DFT (r2SCAN) gives ZrCo5NiGe6 (Cmm2, #35) a net magnetic moment of 0.28 μB/atom.
DFT (r2SCAN) predicts that LaCr4Se8 (R-3m, #166) (ferromagnetic (10-10) planes stacked antiferromagnetically) has a net magnetic moment of 0.01 μB/atom.
DFT (r2SCAN) gives V5S8 (C2/m) (+1.5% biaxial strain in the (100) plane, other dimensions held) a net magnetic moment of 0.69 μB/atom.
HISS gives NiCo4Ge2 (R-3m, #166) (+0.75% equibiaxial strain in (0001)) a net magnetic moment of 1.06 μB/atom.
DFT (PBEsol) predicts that FeSn2 (Fddd, #70) (ferromagnetic (010) planes stacked antiferromagnetically) has a net magnetic moment of 0.00 μB/atom.
TASK gives InGaTi5Sb7 (R3m) a net magnetic moment of 0.37 μB/atom.
hybrid DFT (HSE06) gives IrCo6Ni5 (Cmmm) a net magnetic moment of 1.38 μB/atom.
BLYP predicts that MgFeSn (P4/nmm) (spins 90° spiral) has a net magnetic moment of 0.00 μB/atom.
DFT (PBEsol) gives Mg3Mn3Se2Te4 (P3m1, #156) a net magnetic moment of 1.23 μB/atom.
PBEsol+SOC gives MnCo3Al2 (P-3m1, #164) (+3% [0001] uniaxial strain) a net magnetic moment of 0.69 μB/atom.
DFT (LDA) gives Fe2Ir4GaAl (P4/mmm) a net magnetic moment of 1.02 μB/atom.
N12 predicts that Mo4Co3Ni3 (P3m1, #156) has a net magnetic moment of 0.48 μB/atom.
DFT (r2SCAN) gives Fe8PtNi (P3m1, #156) a net magnetic moment of 2.38 μB/atom.
DFT (r2SCAN) predicts that CoAgCu3 (R3m, #160) has a net magnetic moment of 0.36 μB/atom.
SCAN+rVV10 gives TaFe6In (P4/mmm, #123) a net magnetic moment of 1.55 μB/atom.
r2SCAN+SOC gives Fe2S2ClI (Pmm2, #25) a net magnetic moment of 0.71 μB/atom.